Calculated properties

| crystal | space group | functional | R(450 nm) [%] | R(550 nm) [%] | R(633 nm) [%] | R(650 nm) [%] |
|---|---|---|---|---|---|---|
| orthorhombic BaLaSn$_{3}$ intermetallic | Cmcm | r2SCAN | 49 | 45 | 44 | 45 |
| YPd4Zn3 | R-3m | r2SCAN | 45 | 53 | 66 | 68 |
| MnAu4Bi | P4/mmm | r2SCAN | 55 | 65 | 67 | 68 |
| orthorhombic Sr$_{3}$Ag$_{2}$Zn$_{9}$ intermetallic | Immm | r2SCAN | 64 | 65 | 72 | 73 |
| orthorhombic MgScZr$_{2}$N$_{4}$ (magnesium scandium zirconium nitride) | Imma | r2SCAN | 22 | 10 | 3 | 2 |
| monoclinic Ba$_{2}$In$_{3}$Ge$_{2}$ (barium indium germanide) | C2/m | r2SCAN | 56 | 61 | 61 | 61 |
| C15 CaIr$_{2}$ | - | r2SCAN | 69 | 71 | 72 | 73 |
| rhombohedral ordered YTe$_{0.5}$Se$_{0.375}$S$_{0.125}$ | R-3m | r2SCAN+rVV10 | 23 | 41 | 50 | 52 |